Within RPBE//r2SCAN+rVV10, the etch step (*Si)2(*SiI)SiI + NH3(g) → (*Si)2(*SiI)Si(NH2) + HI(g) (NH3 replacing I) on I-Si(100) surface (2×1, 1 I on each dimer atom) (A_cell = 1.18 nm²) (remark: r2SCAN+rVV10 missed its lab check on barriers; a higher saddle may lie on the way; includes the strain of a crowded layer) is found to have an energy barrier from the adsorbed reactants to the transition state of 1.15 eV, an energy of the transition state with respect to the infinitely separated reactants of 1.14 eV and a backward barrier from a reaction intermediate of 1.27 eV.

Within RPBE//r2SCAN+rVV10, the reaction B2H6(g) → BH3* + BH3* (dissociative adsorption; the two halves go to neighbouring atoms of two dimers in one row) at whichever two nearby dimer atoms give the lowest path (bare Ge and bare Ge) on clean Ge(001)-(2×1) (in-plane supercell area 2.56 nm²) (remark: r2SCAN+rVV10 missed its lab check on barriers) is found to have an energy barrier measured from an intermediate of 1.05 eV, an ETS − E(separated reactants) of 1.15 eV, a reverse barrier of 0.51 eV and an energetic span of the reaction path (largest rise from any state to a later one) of 1.15 eV.

Within rev-vdW-DF2//r2SCAN+rVV10, the ligand transfer F* + Ti(NMe2)4 → NMe2* + TiF(NMe2)3, which hands NMe2 to a top Li atom (originally bonded to 5 F) on (100) LiF surface (1.18 nm² slab cell) (remark: r2SCAN+rVV10 missed its lab check on barriers; a higher saddle may lie on the way; a lower path may exist; crowded by its periodic images; the saddle may be that of another motion) is found to have an intrinsic activation energy (relative to the adsorbed reactant) of 2.01 eV, an ETS − E_separated reactants of 1.62 eV and a barrier for the reverse step, starting from an intermediate of 0.07 eV.

The reaction InCH3(g) + NH2* → NH(InH(CH3))* (insertion in a surface bond) at a surface In atom on otherwise hydrogen-covered InN(0001) surface (H adatoms at 0.75 per surface atom, one of them on an adjacent In, 1.30 nm² cell) was studied in rev-vdW-DF2//r2SCAN+rVV10 (remark: not checked against measurements; a higher saddle may lie on the way; the path was followed in a higher electronic state; the surface rearranged as it relaxed), where its activation barrier from the adsorbed state equals 2.15 eV, its ETS − E(separated reactants) equals -0.08 eV and its reverse barrier equals 0.57 eV.

Within r2SCAN+rVV10, the reaction SiMe3(NMe2) → SiMe3* + NMe2* (dissociative adsorption) on Ir(111) clean surface (in-plane supercell area 1.02 nm²) (remark: this method missed its lab check on barriers; a structure isn't fully relaxed) is found to have an activation barrier from the adsorbed state of 1.08 eV, an ETS − E(separated reactants) of -0.34 eV, a reverse barrier relative to an intermediate state of 1.30 eV and an energetic span of the reaction path (largest rise from any state to a later one) of 1.08 eV.

The ligand transfer Cl* + SiI(CH3)3 → I* + SiCl(CH3)3, which hands I to a top Hf atom (originally bonded to 4 O and 3 Cl) on Cl-terminated m-HfO2(-111) (9.2 Cl nm⁻²) (1.31 nm² slab cell) was studied in rev-vdW-DF2//r2SCAN+rVV10 (remark: r2SCAN+rVV10 missed its lab check on barriers; a lower path may exist; includes the strain of a crowded layer), where its intrinsic activation energy (relative to the adsorbed reactant) equals 2.00 eV and its ETS − E_separated reactants equals 1.62 eV.

Within r2SCAN+rVV10, the etch step (*N)2SiF2 + HF(g) → (*N)SiF3 + *NH (HF breaking the Si-N back bond, with a neighbouring group of the surface as the proton's relay; once the site has reacted with 1 HF) on non-crystalline Si3N4 with surface concentrations [NH2] = 4.3 nm⁻² and [NH] = 4.3 nm⁻² (cleavage of the 1.73 Å bond of the Si initially coordinated by F at 1.59 and 1.61 Å and N at 1.73 and 1.75 Å, cell area 1.16 nm²) (remark: this method missed its lab check on barriers; a proton is already shared or passed in the adsorbed state; its edge-sharing tetrahedra may be unusually reactive; one patch of a glass that a learned potential made; one site of one small amorphous model; the surface is metastable, as it has a lower form) is found to have an energy barrier from the adsorbed reactants to the transition state of 1.92 eV.

The reaction AlMe2* → AlMe* + Me* (further dissociation; following AlMe3 → AlMe2* + Me*; the grafted Al is bonded to two O of the surface) on bare TiO2(101) (anatase) (in-plane supercell area 1.16 nm²) was studied in RPBE//r2SCAN+rVV10 (remark: not checked against measurements), where its activation energy barrier (Ea) equals 0.83 eV and its reverse barrier equals 0.14 eV.

The reaction OH* + H2O2 → OOH* + H2O (surface group's replacement) on hydroxylated bixbyite In2O3(111) with 3.4 bridging OH/nm² (in-plane supercell area 1.78 nm²) was studied in HSE06-D3(BJ)//r2SCAN+rVV10 (remark: not checked against measurements; a higher saddle may lie on the way; the barrier may be largely the molecule's release from another site; the saddle may be that of another motion), where its activation barrier, largest rise from a minimum to a saddle equals 0.44 eV, its ETS − E(separated reactants) equals -0.97 eV, its reverse barrier relative to an intermediate state equals 0.07 eV and its energetic span δE, max(Ej − Ei) with state j after state i, desorption included equals 1.09 eV.

Within r2SCAN+rVV10, the reaction O-H* + Ti(NMe2)4 → O-Ti(NMe2)3* + HNMe2 (first ligand exchange) on Si0.5Ge0.5(100):OH,H with OH bonded to each dimer Si and H to each dimer Ge, on alternate sides of the row (in-plane supercell area 1.22 nm²) (remark: this method missed its lab check on barriers; one random arrangement of the alloy) is found to have an activation barrier from the adsorbed state of 0.03 eV, an ETS − E(separated reactants) of -0.91 eV, an Ea,rev (from adsorbed products) of 0.88 eV and an energetic span δE, max(Ej − Ei) with state j after state i, desorption included of 0.33 eV.

Within r2SCAN+rVV10, the etch step (*O)3SiF + H(g) → (*O)2SiHF + *O• (H• breaking the Si-O back bond, from the Si side) on amorphous SiO2 film surface carrying 4.1 fluorine atoms per nm² (Si site, starting bonds (Å): F 1.56, O 1.61, O 1.62, O 1.63, cell 1.45 nm²) (remark: this method missed its lab check on barriers; one patch of a glass that a learned potential made; one site of one small amorphous model; semilocal DFT tends to lower or remove radicals' barriers; the surface is metastable, as it has a lower form) is found to have an intrinsic activation energy (relative to the adsorbed reactant) of 2.32 eV, an ETS − E_separated reactants of 2.21 eV, a reverse barrier of 1.22 eV and an effective barrier, defined as the largest rise from any state to a later state of 2.32 eV.

Within PBE0-D3(BJ) on r2SCAN+rVV10 geometries, the reaction Si-C + HBr → Si-Br + H-C of one molecule with one Si-C bond in hydrogenated amorphous silicon carbide (SiC:H) with 42% H (modelled as Si40C44H60) (at one 1.9 Å bond picked for a low transition state, with the attacked Si bonded to 4 C, and the leaving C to 4 Si at angles of 84°, 104° and 136° to the bond) (remark: barely checked against measurements; the glass is a bond-switching model; probably about 0.2 eV too low, to judge by coupled cluster on molecules; the highest of 2 saddles; the molecule is no longer intact at the start) is found to have a barrier to reaction from the molecule's energetically most favourable state beside the bond of 0.55 eV.

Within r2SCAN+rVV10, the etch step *Ga + *PH2 + HCl(g) → *Ga-Cl + PH3(g) (HCl turning PH2 into PH3; once the site has reacted with 2 HCl) on clean (110) surface of GaP (1.25 nm² slab cell) (remark: not checked against measurements; a lower path may exist; the saddle may be that of another motion) is found to have an intrinsic activation energy (relative to the adsorbed reactant) of 0.77 eV, an ETS − E_separated reactants of 0.36 eV and a reverse barrier (from the adsorbed state) of 0.81 eV.

The reaction Si-C + H2S → Si-SH + H-C of one molecule with one Si-C bond in hybrid organosilica glass (SiCOH) with CH2 substituted for one in four bridging oxygens (simulation cell Si32C16O48H32) (via the lowest-energy TS located among the bonds studied) was studied in PBE0-D3(BJ) on r2SCAN+rVV10 geometries (remark: barely checked against measurements; the glass is a bond-switching model; probably about 0.2 eV too low, to judge by coupled cluster on molecules), where its barrier to reaction from the molecule's energetically most favourable state beside the bond equals 2.40 eV.

Within rev-vdW-DF2//r2SCAN+rVV10, the etch step *ZnF2 + *O + HF(g) + HF(g) → *ZnF2-F + *O-H + HF(g), where F is shared with Zn and Zn (HF splitting its H-F bond over ZnF2 and O, with a second HF as the proton's relay) on fluorinated wurtzite ZnO(0001), with 5.6 bridging F per nm² (1.08 nm² cell) (remark: not checked against measurements; a barrierless path may exist; a higher saddle may lie on the way; the polar slab has an unscreened field; the saddle covers only a later part of the step) is found to have an energy barrier from the adsorbed reactants to the transition state of 0.56 eV and an energy of the transition state with respect to the infinitely separated reactants of -1.13 eV.

Within HSE06-D3(BJ)//r2SCAN+rVV10, the etch step *OH + *OH → *O + H2O(g) (H2O forming from OH and a neighbouring OH; once the site has reacted with 2 HCl) on Y2O3(111) (bixbyite, Ia-3, clean surface) (A_cell = 1.94 nm²) (remark: not checked against measurements; the initial surface may have a lower form; the saddle may be that of another motion) is found to have an activation energy barrier of 2.20 eV and an Ea,rev (from adsorbed products) of 0.07 eV.

The etch step (*NH)2(*O)Si(OH) + H2O(g) + H2O(g) → (*NH)2Si(OH)2 + *OH + H2O(g) (H2O breaking the Si-O back bond, with a second H2O as the proton's relay) on amorphous Si2N2O surface bearing 1.7 NH2 groups, 3.4 OH groups and 3.4 NH groups per square nanometer (cleavage of the 1.66 Å bond of the Si initially coordinated by O at 1.62 and 1.66 Å and N at 1.70 and 1.73 Å, cell area 1.18 nm²) was studied in HSE06-D3(BJ)//r2SCAN+rVV10 (remark: r2SCAN+rVV10 missed its lab check on barriers; its edge-sharing tetrahedra may be unusually reactive; one patch of a glass that a learned potential made; one site of one small amorphous model; the surface is metastable, as it has a lower form), where its energy barrier from the adsorbed reactants to the transition state equals 2.46 eV, its energy of the transition state with respect to the infinitely separated reactants equals 1.06 eV and its Ea,rev (from adsorbed products) equals 1.97 eV.

The reaction SiH3(NiPr2) → SiH3* + NiPr2* (dissociative adsorption) on bare monoclinic ZrO2(-111) (A_cell = 1.33 nm²) was studied in rev-vdW-DF2//r2SCAN+rVV10 (remark: r2SCAN+rVV10 missed its lab check on barriers; a barrierless path may exist), where its Ea (from the adsorbed state) equals 0.53 eV, its barrier height measured from the separated reactants equals -0.53 eV, its reverse barrier equals 0.65 eV and its overall reaction barrier, taken as the largest uphill energy difference from any earlier to any later state equals 0.53 eV.

The reaction O-H* + Ga(NEt2)3 → O-Ga(NEt2)2* + HNEt2 (first ligand exchange) on β-Ga2O3(010), hydroxylated, terminal OH 5.8 nm⁻², bridging OH 5.8 nm⁻² (in-plane supercell area 1.37 nm²) was studied in r2SCAN+rVV10 (remark: this method missed its lab check on barriers), where its activation barrier from the adsorbed state equals 0.12 eV, its ETS − E(separated reactants) equals -1.72 eV and its Ea,rev (from adsorbed products) equals 0.02 eV.

The reaction H2(g) + Cl* → H* + HCl(g) (exchange with a surface group; the molecule's H atom bonds to the surface group's Cl atom, and the rest of the molecule stays on the surface) at a surface In atom on otherwise clean InSb(110) surface (neighbouring Sb atom carrying H, lateral cell area 1.80 nm²) was studied in RPBE//r2SCAN+rVV10 (remark: not checked against measurements), where its activation barrier from the adsorbed state equals 1.07 eV, its ETS − E(separated reactants) equals 1.09 eV, its Ea,rev (from adsorbed products) equals 0.08 eV and its energetic span δE, max(Ej − Ei) with state j after state i, desorption included equals 1.09 eV.

Within ωB97M-V//r2SCAN+rVV10, the etch step F2(g) → F (on 1 O) + F (on 1 W) (F2 breaking its F-F bond) on clean m-WO3(001) (1.08 nm² slab cell) (remark: not checked against measurements; a lower path may exist) is found to have an intrinsic activation energy (relative to the adsorbed reactant) of 0.80 eV, an ETS − E_separated reactants of 0.61 eV, a reverse barrier of 1.91 eV and an effective barrier, defined as the largest rise from any state to a later state of 0.80 eV.

The etch step *AlF + HF(g) → *AlF-F + H (on 1 N) (HF splitting its H-F bond) on AlN(0001) slab at 75 % F coverage, counted per top-layer Al (at a site with one Al that starts bonded to F at 1.67, N at 1.91, N at 1.93 and N at 1.93 Å, 1.00 nm² cell) was studied in rev-vdW-DF2//r2SCAN+rVV10 (remark: not checked against measurements; a higher saddle may lie on the way; the polar slab has an unscreened field; the saddle covers only a later part of the step), where its energy barrier from the adsorbed reactants to the transition state equals 1.15 eV and its energy of the transition state with respect to the infinitely separated reactants equals -0.15 eV.

Within RPBE//r2SCAN+rVV10, the reaction O-H* + SiHMe(OEt)2 → O-SiHMe(OEt)* + EtOH (first ligand exchange) on hydroxylated α-Al2O3(0001) with 15.3 bridging OH per nm² (A_cell = 1.37 nm²) (remark: r2SCAN+rVV10 missed its lab check on barriers; a higher saddle may lie on the way) is found to have an Ea (from the adsorbed state) of 1.43 eV, a barrier height measured from the separated reactants of 1.82 eV, an activation barrier for the reverse reaction, starting from the adsorbed products of 1.31 eV and an overall barrier height including desorption, max(Ej − Ei) over all states i and later states j of 1.82 eV.

Within RPBE//r2SCAN+rVV10, the reaction NMe2* → NMe* + CH3* (ligand's decomposition on a metal; following HNMe2 → NMe2* + H) on Pt(111) clean surface (in-plane supercell area 1.07 nm²) (remark: not checked against measurements; its electronic state is in doubt) is found to have an E_act, measured from the start of the reaction coordinate of 1.77 eV and a reverse barrier of 1.79 eV.